Computed values

According to DFT (PBE), PdPtNi2 (space group R-3m) has an electronic DOS in a window of about ±0.2 eV centered on the Fermi energy of 1.446 states/eV per atom, a mean Fermi speed of 3.023 10⁵ m/s, a spin polarization near the Fermi level of -72.26 % and a maximum site-projected spin moment of 0.833 μB. According to DFT (LDA), MnZnO3 (space group R32) (biaxially strained by +1.5% in the (0001) plane) (remark: doubtful) has a CBM effective mass of 3.08 mₑ. At the rev-vdW-DF2 level, c-boron nitride shows a polycrystalline shear modulus in the Voigt-Reuss-Hill approximation of 386.0 GPa, a VRH Young's modulus of 864.2 GPa, a relative total energy (P-6m2 phase taken as zero) of -5.07 meV/atom, a ν_VRH of 0.119 and an empirical-model Hv of 58.29 GPa. Experimentally, it has a shear modulus of 409 GPa (cubic), a Young's modulus of 862 GPa (cubic, 298 K), a Poisson's ratio of 0.121 (cubic, 298 K, isotropic aggregate average from single-crystal elastic constants) and a Knoop hardness of 4700 kgf/mm² (cubic, 298 K). According to DFT (PBE), CsLiH4SO5 (space group Cm) (biaxially strained by +1.5% in the (001) plane) (remark: without LO-TO splitting) has a highest phonon wavenumber at q = 0 (without LO–TO splitting) of 3287 1/cm.